DFT results

Formula & Space group & Case & Theory & Result \\
\hline
W-Mo-Ru-Cu compound WMoRuCu & No. 25 & at 10 GPa & r²SCAN & d_max from W to its first coordination shell 2.727 Å; volume change -3.351 % \\
W-Au compound WAu3 & No. 59 & - & r²SCAN & d_max from W to its first coordination shell 3.007 Å \\
MoW3S8 & Imm2 & -0.5% uniaxial strain along [100] & r2SCAN+D3(BJ) & d_max from W to its first coordination shell 2.407 Å; strain averaged over the two transverse directions 0.090 % \\
W-Mo compound W3Mo2 & No. 69 & +1.5% uniaxial strain along [001] & r²SCAN & d_max from W to its first coordination shell 2.763 Å; strain averaged over the two transverse directions -0.443 % \\
zirconium titanium tungsten silicide Zr2TiWSi4 & No. 6 & +0.75% biaxial strain in the (001) plane & r²SCAN & d_max from W to its first coordination shell 2.826 Å; out-of-plane strain ε_⊥ for the (001) orientation -0.713 % \\
Ni4Ru2WNbSi10 & No. 5 & at 3 GPa & r²SCAN & d_max from W to its first coordination shell 2.905 Å; volume change -1.583 % \\
Nb-W-Mo compound Nb2WMo4 & No. 42 & - & r²SCAN & d_max from W to its first coordination shell 3.236 Å \\
Mo-W-Pt-Cu compound Mo2WPt6Cu3 & No. 65 & -1% biaxial strain in the (001) plane & r²SCAN & d_max from W to its first coordination shell 2.745 Å; out-of-plane strain ε_⊥ for the (001) orientation 1.161 % \\
tungsten indium oxide WInO4 & No. 65 & - & r²SCAN & d_max from W to its first coordination shell 2.037 Å \\
W-Ru-Co compound W2RuCo5 & No. 38 & - & r²SCAN & d_max from W to its first coordination shell 2.645 Å \\
molybdenum tungsten germanide MoWGe4 & No. 65 & - & r²SCAN & d_max from W to its first coordination shell 2.768 Å \\
WZrS3Se & No. 6 & +3% uniaxial strain along [001] & r2SCAN+rVV10 & d_max from W to its first coordination shell 2.571 Å; strain averaged over the two transverse directions -0.586 % \\
W-Ir compound WIr5 & No. 38 & +2.4% biaxial strain in the (100) plane & r²SCAN & d_max from W to its first coordination shell 2.848 Å; out-of-plane strain ε_⊥ for the (100) orientation -1.571 % \\
Ta-W compound Ta3W & No. 71 & - & r²SCAN & d_max from W to its first coordination shell 2.829 Å \\
vanadium tungsten silicide V2WSi6 & No. 21 & +2% uniaxial strain along [001] & r²SCAN & d_max from W to its first coordination shell 2.645 Å; strain averaged over the two transverse directions -0.424 % \\
W4Te7S & No. 6 & +1.5% biaxial strain in the (001) plane & r2SCAN+D3(BJ) & d_max from W to its first coordination shell 2.955 Å; out-of-plane strain ε_⊥ for the (001) orientation -1.549 % \\
NbWC2 & Pmm2 & +3% uniaxial strain along [100] & r²SCAN & d_max from W to its first coordination shell 2.251 Å; strain averaged over the two transverse directions -0.559 % \\
Ta-Nb-W compound Ta2NbW8 & No. 12 & at 6 GPa & r²SCAN & d_max from W to its first coordination shell 2.776 Å; volume change -2.002 % \\
W4BC & No. 13 & -0.75% biaxial strain in the (100) plane & r²SCAN & d_max from W to its first coordination shell 2.157 Å; out-of-plane strain ε_⊥ for the (100) orientation 0.685 % \\
tungsten iridium oxide WIrO4 & No. 65 & +1% biaxial strain in the (100) plane & r²SCAN & d_max from W to its first coordination shell 2.027 Å; out-of-plane strain ε_⊥ for the (100) orientation -0.516 % \\
W-Ti-Al compound WTi2Al3 & No. 38 & -1.2% uniaxial strain along [001] & r²SCAN & d_max from W to its first coordination shell 2.881 Å; strain averaged over the two transverse directions 0.462 % \\
Nb-W compound Nb11W & No. 71 & -0.75% uniaxial strain along [010] & r²SCAN & d_max from W to its first coordination shell 2.837 Å; strain averaged over the two transverse directions 0.334 % \\
β-WB & No. 63 & -1.2% biaxial strain in the (001) plane & r²SCAN & d_max from W to its first coordination shell 2.447 Å; out-of-plane strain ε_⊥ for the (001) orientation 1.012 % \\
W-Ir-Pt compound W4IrPt3 & No. 42 & -1.6% uniaxial strain along [010] & r²SCAN & d_max from W to its first coordination shell 2.862 Å; strain averaged over the two transverse directions 0.417 % \\